At the HSE06@PBE level, smithsonite (ZnCO3) shows a computed energy gap of 5.8 eV. According to revPBE, the (100) surface of TlInBi2 in Pmma (4.8 Å film) (remark: doubtful: it includes the strain energy of another functional's geometry) has an E_surf of 0.1 J m-2. According to PBE, cubic MoOS in F-43m has a cell length a of 5.527 Å, a crystal density of 5.664 g/cm³, a ⟨dNN⟩ of 2.393 Å and a shortest interatomic distance d_min of 2.393 Å. At the PBE level, a tungsten dopant on a tantalum site (WTa) in orthorhombic TaCrO4 in Cmmm (1 in every 4 substituted) (remark: doubtful: it includes the strain energy of another functional's geometry) shows a substitutional energy of 2.9 eV. According to WC, trigonal HfCu2P2 in P-3m1 has a computed energy gap of 0.0 eV. At the PBEsol level, a (110) slab of orthorhombic NiCo2Ti3Si3 in Amm2 (3.5 Å thick) shows a vacuum work function of 3.9 eV. According to PBE, a (100) slab of monoclinic AuNi2 in C2/m (6.5 Å thick) has a ⟨dNN⟩ of 2.536 Å, a film thickness measured between the outermost atomic centers of 4.396 Å and a shortest interatomic distance d_min of 2.468 Å. According to PBE0@PBE, a neutral oxygen-site vacancy (VO) (next to 1 Ga and 3 Mg) in rhombohedral MgGaAlO4 in R3m (28-site supercell) has a computed widest band gap in the vicinity of the Fermi level of 4.780 eV and a computed E_gap (HOMO-LUMO) of 4.780 eV.